Calculated properties

Cs<sub>2</sub>H<sub>2</sub>Te in No. 15, +1% biaxial strain in the (010) plane
functional: PET-OMAD-S (machine-learned potential)
volume per atom: 33.4 Å3/atom